ZnInGaSe2S2 (C2) by r²SCAN → maximum squared thickness-shear coupling factor 1.3 %, maximum clamped-film piezoelectric constant e$_{31}$,f 0.23 C/m2, (e$_{31}$,f²/ε)_max 0.64 GPa
CuCd2InS4 (I-42m), at 300 K by r²SCAN → median heat-carrier MFP 180 nm, median v$_g$ (heat carriers) 2.2 km s⁻¹, κ-weighted median phonon relaxation time 78 ps
rhombohedral CrAlF$_6$ (#148) by r2SCAN+U → formation energy -3.46 eV/atom
monoclinic Bi$_2$Se$_3$O$_{10}$ (#15), p-type conduction by r2SCAN with spin–orbit coupling (remark: The holes are so heavy that they may hop rather than move in bands, which the calculation assumes) → Seebeck coefficient α for a doping density of 1e+18/cm³ at 900 K 814 μV K⁻¹, Seebeck coefficient α for a doping density of 1e+19/cm³ at 900 K 616 μV K⁻¹, Seebeck coefficient α for a doping density of 1e+20/cm³ at 900 K 417 μV K⁻¹, Seebeck coefficient α for a doping density of 1e+21/cm³ at 900 K 220 μV K⁻¹